Computed values

At the DFT-r2SCAN level, a freestanding 0.42-nm-thick (0001)-oriented thin film of hexagonal VSi2 (vanadium silicide) (P6_222, no. 180) (2 monolayers) (remark: magnetic here, unlike the bulk, perhaps spuriously) shows a largest atomic magnetic moment of 1.88 μB, a lowest atomic magnetic moment (negative if opposed to the largest) of -1.88 μB and a net sum of the atomic magnetic moments (per 6-atom cell) of 0.00 μB.
At the rev-vdW-DF2 level, the reaction Mo(N(CH3)2)2(NH2)* → Mo(N(CH3)2)(NH2)* + N(CH3)2* on Mo/N-terminated β-Mo2N(001) shows a Mo-N distance in the transition state (breaking bond) of 2.74 Å, a magnitude of the transition state's imaginary frequency (rigid slab) of 40 cm-1, a net Bader charge on the adsorbate in the transition state of -0.79 e and a zero-point correction to the forward barrier of -0.04 eV.
At the optB86b-vdW on r²SCAN geometries level, diffusion of interstitial Ti in trigonal Ta2N (tantalum nitride) (P-31m, no. 162) (remark: not checked against measurements; a lower, disordered structure isn't counted; a lower path may be missing) shows a migration barrier (within the (001) plane) of 0.83 eV, a migration barrier (in all three dimensions) of 0.88 eV and a solution energy at the highest saddle (against bulk Ti) of 7.58 eV.
According to LC-ωPBE-D3(BJ)/SMD//B3LYP-D4, the aqueous cleavage of the Si-O bond of Si(OH)3-OSi(OH)3 (a cluster model of SiO2) by water (helped by NH4⁺) (3 extra explicit H2O, [etchant] = 1 M, associative pathway) (remark: this method missed its lab check) has a Gibbs energy of the reactant complex relative to the separated reactants (25 °C) of 9.2 kJ/mol, a Gibbs energy of the first intermediate relative to the separated reactants (adduct, 25 °C) of 63.1 kJ/mol, a Gibbs energy of the second intermediate relative to the separated reactants (adduct, 25 °C) of 80.4 kJ/mol, a Gibbs energy of the third transition state relative to the separated reactants (H transfer, 25 °C) of 82.1 kJ/mol, a Gibbs energy of the third intermediate relative to the separated reactants (adduct, 25 °C) of 77.6 kJ/mol and a Gibbs energy of the fourth transition state relative to the separated reactants (Si-O breaks, 25 °C) of 79.1 kJ/mol.
According to B2GP-PLYP-D3(BJ)//ωB97X-D3(BJ), the gas-phase dissociative ionization e⁻ + GeHMeCl2 → GeHCl2 + CH3⁺ + 2 e⁻ (remark: not checked against measurements) has a thermochemical threshold energy at 0 K of 13.13 eV.
According to LAK on r²SCAN geometries, a Zn atom (bonded to 3 O; to 4 O without the defect; 2.57 Å from the defect) at interstitial H (charge -1; as a hydroxyl; nearest metals Zn at 2.1 Å, Ga at 2.4 Å, In at 2.5 Å, Zn at 2.6 Å and Zn at 2.7 Å) in amorphous InGaZnO4 (remark: such values missed their lab check; a learned potential made the glass; metals trap two of the electrons, and in HSE06 such forms are almost never as stable as charge +1; includes a lasting rearrangement of the glass; the sign means little, as η is near 1) has a quadrupole coupling C_Q of ⁶⁷Zn of -14.9 MHz.
According to DFT-r2SCAN, an O atom (bonded to 2 In and 1 Ga; 3.76 Å from the defect) at an O vacancy (charge 0; the missing O was bonded to 1 In, 1 Ga and 1 Zn; nearest metals Ga at 1.5 Å, In at 1.7 Å, Zn at 2.3 Å, In at 3.2 Å and Zn at 3.4 Å) in amorphous InGaZnO_x (In/Ga/Zn molar ratio 4/2/3) (remark: not checked against measurements; a learned potential made the glass; with the core hole its sign may differ) has an initial-state O 1s binding-energy shift (relative to its element's mean in the defect-free film) of -0.16 eV and an initial-state O 1s binding-energy shift (relative to the same atom without the defect) of 0.03 eV.
According to ωB97X-D3(BJ), gaseous CoOF⁻ (quartet, anion of: fluorooxocobalt) has a Co-O distance of 1.654 Å, a Co-F distance of 1.823 Å and a F-Co-O angle of 180 degrees.
At the PBE0-D3(BJ) level, the gas-phase reaction SiH3(vinyl) → SiH2 + C2H4 (remark: not checked against measurements) shows an activation enthalpy at 298 K (one step) of 261.1 kJ/mol and an activation entropy at 298 K and 1 bar (one step) of 4 J/(mol K).
According to LC-ωPBE-D3(BJ)/SMD//B3LYP-D4 with no outer waters and a literature proton hydration energy, the formation of neutral [VOF2(OH)(H2O)2] and H⁺ from the [VOF2(H2O)3]⁺ cation in water (remark: the same calculation in ωB97M-V/SMD missed its lab check; the method's mean absolute error on like measurements is 4.1 log units) has a pKa at 25 °C of -8.5.
According to DFT-r2SCAN, interstitial H in amorphous In-Ga-Zn oxide (In:Ga:Zn = 1:4:1) (mean over O sites bonded to 1 In + 1 Ga + 2 Zn) (remark: a learned potential made the glass; not checked against measurements) has an energy relative to the average O site (charge +1) of 0.01 eV.
At the r²SCAN+rVV10 level, Nb on Pd(100) in pseudomorphic registry shows a biaxial misfit strain (positive if stretched) (against its own bcc (100)) of -16.5 % and a biaxial misfit strain (positive if stretched) (against fcc (100) at the same volume per atom) of -6.3 %.